[WC] Hg2CuTi-type Ti₂CoSi: net magnetic moment μ = 0.73 Bohr magnetons per atom
[HSE06] Au2S (space group Pn-3m), at 2 GPa: calculated band gap = 2.88 eV
[r2SCAN0] 27R-SiC (space group R3m), +3% uniaxial strain along [1-100]: calculated band gap = 3.70 eV [measured: unstrained SiC (3C): band gap = 2.3 eV (indirect; same value listed for 0 K and room temperature)]
[PBEsol] NaHSe (sodium hydrogen selenide) (space group R-3m): electron effective mass m* = 0.29 m0
[HSE06] Ca1 Pb1 Sr2 Te4 (space group P2/m), +1% uniaxial strain along [001]: calculated E_g^dir = 2.815 eV, strain-induced change in total energy = 0.526 meV per atom, longitudinal stress in uniaxial tension (+) or compression (−) = 0.476 GPa
[r2SCAN] Ba1 Br1 Ca1 Sb1 (space group R-3m) (remark: without LO-TO splitting): ω_max(Γ) = 183 cm-1
[HSE06] CoCN₂ (cobalt carbodiimide) (space group R-3m): enthalpy of formation = 0.31 eV atom⁻¹
[LDA] ordered Hf₀.₇₅Ti₀.₂₅C (space group Pmmm): enthalpy of formation = -0.95 eV atom⁻¹